Computed values

compound, space group, case, method, "mean width of the phonons, as a share of their frequency, at 300 K by the Boltzmann equation in a learned potential [%]"
rhombohedral TiNiLa₂O₆, R-3, temperature: 300, "Boltzmann equation in PET-OMat, on a structure that the potential relaxed and DFT didn't", 8.90